Calculated properties

crystal, space group, case, method, remark, result
aluminum (Al), Fm-3m, "cleavage fracture on a (111) plane decorated with Cr_Al substitutional defects, 3.63 Cr atoms/nm² (1 per 4 primitive surface cells), charge-neutral supercell, cleaved between atomic layers 2.30 Å apart", r²SCAN+rVV10 on r²SCAN geometries, not checked against measurements, "change in work of separation per Cr solute atom vs. the undoped crystal, without surface relaxation 0.21 eV; critical stress σc for rigid cleavage, estimated at the r²SCAN peak-stress opening 15.1 GPa; relative shift of the maximum traction from the pure-crystal value, estimated at the opening of maximum traction in r2SCAN 7.7 %"
copper (Cu), Fm-3m, "cleavage fracture on a (111) plane decorated with Cr_Cu substitutional defects, 4.52 Cr atoms/nm² (1 per 4 primitive surface cells), charge-neutral supercell, cleaved between atomic layers 2.06 Å apart", r2SCAN, not checked against measurements, "change in work of separation per Cr solute atom vs. the undoped crystal, without surface relaxation -0.01 eV; theoretical cohesive strength for rigid-block separation 22.1 GPa; relative shift of the maximum traction from the pure-crystal value -0.8 %"